At the ωB97M(2)//PBE0-D3(BJ) level, the gas-phase reaction NbCl5(PH3) → NbCl5 + PH3 (remark: not checked against measurements) shows a bond dissociation enthalpy, ΔH_298 of 59.7 kJ mol⁻¹.
According to r²SCAN, an O atom (bonded to 1 H at 1.00 Å and 3 Al at 1.91 to 2.09 Å; bonded to the added H; 3.5 Å into the amorphous Al2O3 from the electrode's outer plane) at interstitial H (2.5 Å into the amorphous Al2O3 from the electrode's outer plane) in a stack of amorphous Al₂O₃ sandwiched between TiN(001) electrodes with 5.2 additional O atoms/nm² (remark: one small model of the interface; the stack has a lower, rebuilt form) has a Bader partial charge q of oxygen (ground state) of -1.54 e and a screening charge (electrons gained) on the core-hole atom in bands within roughly 1 eV of E_F of 0.00.
According to r²SCAN+rVV10, the ligand transfer F* + AlCl(CH3)2 → Cl* + AlF(CH3)2, which hands Cl to a top Hf atom (originally bonded to 6 F) on HfF₄(100) surface (1.52 nm² cell) has a new Cl–Hf bond length in the product of 2.30 Å.
At the r²SCAN+rVV10 level, the reaction HI(g) → I(surface) + 1/2 H2(g) on initially clean Al(110) after adsorption of 13.3 I atoms per nm² (0.90 nm² cell) (remark: this method missed its lab check; a rebuilt layer, which a real surface needn't reach) shows an average ΔE of reaction over the coverage range from zero to the present coverage of -1.16 eV.
At the transition-state theory on optB88-vdW//r²SCAN+rVV10 level, the reaction MoCp2H2 → MoH2(C5H5)* + C5H5* (MoCp2H2 = bis(cyclopentadienyl)dihydridomolybdenum) at a full inhibitor layer of acetylacetone (enol) (bound by Hacac → C5H7O2* + ½ H2; 3.4 per nm²) on bare TiN(100) (1.78 nm² cell, gas at 10 Pa) (remark: not checked against measurements; a structure isn't fully relaxed; from a constrained structure, not a true saddle; with estimated vibrations) shows an Arrhenius E_a of the reaction from the adsorbed state at 250 °C of 5.27 eV, a log10(k/s⁻¹) from the adsorbed state at 250 °C of -38.4 and a log10 of the probability of reaction per gas-surface collision at 250 °C of -49.7.
At the rev-vdW-DF2//r²SCAN+rVV10 level, the reaction H(g) → H(surface) on initially clean Ir(111) after adsorption of 23.6 H atoms per nm² (0.76 nm² cell) (remark: r2SCAN+rVV10 missed its lab check) shows an average ΔE of reaction over the coverage range from zero to the present coverage of -2.72 eV.
At the optB88-vdW//rev-vdW-DF2 level, the cyclic fragment cyclo[CH₂CH₂CH₂CH₂CHCH] adsorbed on Si-terminated MoSi₂(112) in its tetragonal form (remark: the same calculation in rev-vdW-DF2 missed its lab check) shows an adsorption energy E_ads (negative = bound) of -1.30 eV and a formation energy relative to CH₄(g) and H₂(g) of 3.91 eV.
According to rev-vdW-DF2, the reaction SiI3N(C(CH3)(NCH3))(CH3)* → SiI2N(C(CH3)(NCH3))(CH3)* + I* on Si-terminated IrSi(011) (axes b < a < c) (remark: not checked against measurements; a lower, chelated state may have been missed) has an energy of reaction with all species adsorbed separately of -2.36 eV.
According to r²SCAN+rVV10, In-substituted perovskite SrTiO₃ (1 In_Ti + 1 H_i per 4 f.u.) (lowest arrangement found, stress-free, space group P1) (remark: not checked against measurements) has an effective coordination number (ECoN) of Ti of 5.5, a maximum displacement d_max of Ti from its ideal site of 0.22 Å, a mean In–X distance (X = bonded atom) of 2.148 Å, a smallest nearest-neighbor distance around In of 2.126 Å, an effective coordination number (ECoN) of In of 6 and a maximum displacement d_max of In from its ideal site of 0.06 Å.
At the r²SCAN level, a Zn atom (bonded to 4 O; 3.89 Å from the defect) at an O vacancy (charge +2; the missing O was bonded to 3 In and 1 Zn; nearest metals In at 2.1 Å, In at 2.4 Å, Zn at 2.5 Å, In at 2.8 Å and Zn at 3.1 Å) in amorphous In-Ga-Zn oxide (In:Ga:Zn = 2:1:1) (remark: such values missed their lab check; a learned potential made the glass; includes a lasting rearrangement of the glass; the sign means little, as η is near 1) shows a C_Q(⁶⁷Zn) of -41.4 MHz and a η (EFG) of 0.91.
At the r²SCAN-D4/SMD//B3LYP-D4 level, the reaction in which peracetic acid oxidizes the Si–Ge bond of the SiGe model cluster Si(GeH₃)₃–GeH₃ in water (3 further explicit waters, etchant at 1 mol/L, one-step oxidation) (remark: this method missed its lab check; ωB97M-V's barriers for Ge and SiGe are far above those from measured etch rates) shows a ΔG‡ at 25 °C (maximum rise in G from the reactants or any prior minimum) of 89.2 kJ mol⁻¹ and a base-10 logarithm of the per-bond Eyring rate in s⁻¹ at 25 °C and an etchant concentration of 1 mol L⁻¹ of -2.8.
According to r²SCAN+rVV10//rev-vdW-DF2, CH3OH adsorbed on Ni-terminated δ-Ni2Si(100) (axes b < a < c) (remark: the same calculation in rev-vdW-DF2 missed its lab check) has an adsorption energy E_ads (negative = bound) of -1.00 eV and a ΔE_f (vs. CH₄(g), H₂O(g), H₂(g)) of 0.28 eV.
At the HSE level, orthorhombic cobalt diantimonide (r2SCAN structure, axes c < a < b) shows a ballistic conductance per unit area across the (001) plane of 0.455 ×10¹⁵ S/m², a ballistic conductance per unit area across the (100) plane of 0.218 ×10¹⁵ S/m², a ballistic conductance per unit area across the (010) plane of 0.190 ×10¹⁵ S/m², a ballistic conductance per unit area across the (110) plane of 0.208 ×10¹⁵ S/m², a ballistic conductance per unit area across the (101) plane of 0.416 ×10¹⁵ S/m² and a ballistic conductance per unit area across the (011) plane of 0.415 ×10¹⁵ S/m².
According to DFT-LDA, polar orthorhombic HfO₂ (space group Pca2_1) with 12.5% of the cations replaced by Sc and 12.5% by Nb (stress-free, one quasi-random Hf24Sc4Nb4O64 cell, uniform polarization reversal with the polar and spacer layers swapping roles) (remark: the same calculation in r2SCAN+rVV10 missed its lab check; real films switch at far lower fields) has an intrinsic E_c from the steepest slope of the path (forward) of 18.8 MV/cm and an E_c,int from the path's maximum slope, backward direction of 18.1 MV/cm.
At the GGA-PBEsol level, wurtzite AlN ((0001) film at -3% biaxial strain) (remark: not checked against measurements) shows a unit-cell dimension a of 3.020 Å and a cell parameter c of 5.067 Å.
According to LAK ΔSCF on r²SCAN geometries, an O atom (neighbours Ga at 1.78 Å (which has 4 O), Zn at 1.89 Å (4 O), Zn at 1.96 Å (6 O); 3.32 Å from the defect) at an O vacancy (charge +2; the missing O was bonded to 1 Ga and 2 Zn; nearest metals Ga at 2.0 Å, Ga at 3.0 Å, Zn at 3.0 Å, Zn at 3.0 Å and Ga at 3.1 Å) in a-InGaZnO₄ cooled at a rate of 270 × 10¹² K/s (remark: not checked against measurements; a learned potential made the glass; includes a lasting rearrangement of the glass; without the cell's charged background, about 0.2 eV higher per unit of positive charge) has a ΔE_B(O 1s) with respect to the pristine-film O average of 0.50 eV.
According to ωB97M-V//ωB97X-D3(BJ), gaseous SiF3(acac) (name: (acetylacetonato)trifluorosilane) has a C 2p component of the MO hosting the attached electron after geometry relaxation of the anion of 67 %, an O 2p component of the MO hosting the attached electron after geometry relaxation of the anion of 19 %, a H 1s component of the MO hosting the attached electron after geometry relaxation of the anion of 9 %, a proportion of the added electron's orbital lying outside the occupied shells of the free atoms at the optimized anion geometry of 4 % and an excess-electron orbital RMS radius (optimised anion) of 2.0 Å.
At the r²SCAN with HSE06 band edges level, C on Hf's site in HfO2 [Pca21] (remark: an unsure finite-size correction; a charge may not be stable; the host's gap may be too narrow) shows a transition level (3-/4-) above E_v of 4.95 eV and a transition level (3-/4-) below E_c of 1.13 eV.
According to RPBE//rev-vdW-DF2, Al(CH3) adsorbed on W(110) (remark: the same calculation in rev-vdW-DF2 missed its lab check) has a ΔE_f (vs. Al(s), CH₄(g), H₂(g)) of -0.53 eV.
According to HSE, Rh incorporated on the Si sublattice in 4H-silicon carbide (in its lowest form at each charge) (remark: not checked against measurements) has a relaxation volume in charge state +1 with the Fermi level at the valence band maximum of 4.1 Å3, an Ω_rel for q = +1 with E_F at the conduction-band minimum of 4.5 Å3, a rate of change of the formation energy with equibiaxial tensile strain in (001), charge +1, Fermi level at the top of the valence band of -138 meV/% and a formation energy change per unit tensile strain under [100] uniaxial stress, q = +1, E_F at the valence band maximum of -55 meV/%.
At the r²SCAN level, an O atom (neighbours Ga at 1.86 Å (which has 4 O), Ga at 1.91 Å (5 O), In at 2.14 Å (5 O); 2.58 Å from the defect) at interstitial H (charge -1; as H on metal; nearest metals In at 1.8 Å, Ga at 2.1 Å, In at 2.3 Å, Ga at 3.3 Å and In at 3.4 Å) in amorphous ternary oxide containing indium and gallium in a mole ratio of 1 to 1 (remark: not checked against measurements; a learned potential made the glass; usually not the lowest form at this charge; without the cell's charged background, about 0.2 eV higher per unit of positive charge; with the core hole its sign may differ) shows an initial-state O 1s core-level binding energy shift relative to the O average in the defect-free film of -0.74 eV and an initial-state ΔBE(O 1s) vs. the same atom without the defect of -0.73 eV.
According to HSE, an O vacancy near the a-Al₂O₃/c-In₂O₃(001) (bixbyite) interface (4.8 Å into the bixbyite In2O3 from interface 2, total charge 0, reaction: the O vacancy + H2 → 2 H on its cations) (remark: one path at one site in one model; not checked against measurements) has a relative energy of the initial state (zero: separated neutral site and H₂ gas molecule) of 1.43 eV, a transition-state energy, E_TS, with the bare neutral site and H₂ in the gas phase as the energy zero of 2.12 eV and an energy of the final state with respect to the neutral site plus free H₂ of 0.64 eV.
According to r²SCAN+rVV10, RuCpEt(CO)2 adsorbed on hydroxylated α-Al2O3(0001), with 15.3 bridging OH per nm² (coverage 0.73 per nm², intact) has a shortest O-H···O hydrogen bond length, from surface H to acceptor O of 2.28 Å and a largest Ru-C bond length change, adsorbed minus free molecule of 0.016 Å.
At the HSE06 on r²SCAN+rVV10 geometries level, wurtzite-structure GaN with 16.7% of its cation sites occupied by Gd ((0001) film at +3% biaxial strain, one quasi-random Ga40Gd8N48 cell, uniform polarization reversal through the layered hexagonal structure) (remark: 4f levels left out) shows a calculated band-gap energy (at the transition state) of 2.37 eV.
According to r²SCAN+rVV10, SiMe3(NMe2) adsorbed on bare wurtzite ZnO(10-10) (coverage 0.75 per nm², intact) has an adsorbate charge state from Bader charge analysis (net charge, electron gain negative) of 0.14 e and a vacuum level shift ΔE_vac due to adsorption of -1.02 eV.
At the GGA-PBEsol level, randomly placed Cu vacancies in CuAl [C2/m] (6.0 per 100 lattice sites, or 12% of the Cu sites) shows a typical Cu–Cu nearest-neighbor distance of 2.52 Å, a typical distance d(Cu–Al) to the closest Al atom of 2.45 Å and a typical Al–Al nearest-neighbor distance of 2.81 Å.
At the BEEF-vdW on rev-vdW-DF2 geometries level, an ordered monolayer of the thiol C11H24OS (R-SH → RS* + ½ H2, R = 11-hydroxyundecyl) on bare Co(0001) (4.76 molecules per nm², 1 per cell) (remark: not checked against measurements; uncertain by about 0.2 μB) shows a Δμ_spin of the ferromagnetic slab (coated − uncoated) of -0.5 μB per molecule.
According to PBEsol ΔSCF on r²SCAN+rVV10 geometries, a Hf atom (in C6H16HfN2; bonded to 2 N, and to 2 O of the surface) of the adsorbed product of the step O-H* + O-Hf(NEtMe)3* → (O)2Hf(NEtMe)2* + HNEtMe (earlier: Hf(NEtMe)4 binds at O-H and loses NEtMe as HNEtMe) on OH-terminated α-cristobalite SiO₂(101) bearing 4.9 single Si–OH groups per square nanometer (coverage 0.61 per nm²) (remark: not checked against measurements; the product may have lower forms; less sure for a transition metal in a compound) has a ΔE_B(Hf 4f7/2) relative to Hf with 4 N nearest neighbors in gas-phase Hf(NEtMe)4 of 1.60 eV.
At the HSE06 (partly with r²SCAN force constants) + T-matrix and Boltzmann transport level, As incorporated on the B sublattice in c-boron nitride (charge +2, no free-carrier scattering, 1e20 defects/cm³) (remark: the same calculation in r2SCAN missed its lab check on dopants that give free carriers; the defect's scattering is probably a little low; from a small supercell, whose images affect the defect strongly) shows a mean defect-induced phonon scattering rate at 3 THz of 0.76 ns⁻¹, a mean defect-induced phonon scattering rate at 4 THz of 3.1 ns⁻¹, a mean defect-induced phonon scattering rate at 6 THz of 41 ns⁻¹, a mean defect-induced phonon scattering rate at 8 THz of 520 ns⁻¹, a mean defect-induced phonon scattering rate at 12 THz of 110 ns⁻¹ and a mean defect-induced phonon scattering rate at 16 THz of 86 ns⁻¹.
According to r²SCAN, polar orthorhombic (Pca21) HfO₂ with Ba on 3.12% of the cation sites and compensating vacancies on 1.56% of the O sites ((111) film at -1% biaxial strain, one quasi-random Hf31BaO63 cell, lowest unconstrained path found for polarization reversal in 32 formula units) (remark: not checked against measurements) has an activation barrier for ferroelectric switching of 39.4 meV per formula unit.
According to r²SCAN+rVV10, a polar Pca2_1 Hf₀.₅Zr₀.₅O₂(001) slab between two IrAl(110) electrodes held at the same potential (8 cation planes thick, ordered alloy, CsCl-type IrAl strained to fit the film, abrupt single-domain model, polarization counted from cubic fluorite, polarized from bottom to top, with one O moved from the film's outermost layer into the electrode at the bottom interface, one per 79 Å², neutral cell, planes counted from the interface that the polarization points away from) (remark: not checked against measurements) has a polar cation–anion off-centring along the film normal in cation layer 2 of 0.30 Å, a polar cation–anion off-centring along the film normal in cation layer 3 of 0.31 Å, a polar cation–anion off-centring along the film normal in cation layer 4 of 0.31 Å, a polar cation–anion off-centring along the film normal in cation layer 5 of 0.32 Å, a polar cation–anion off-centring along the film normal in cation layer 6 of 0.32 Å and a polar cation–anion off-centring along the film normal in cation layer 7 of 0.33 Å.
At the ωB97M-V//ωB97X-D3(BJ) level, the gas-phase dissociative electron attachment e⁻ + NiHF → NiF + H⁻ (remark: not checked against measurements) shows a reaction threshold energy from thermochemistry at 0 K of 1.99 eV.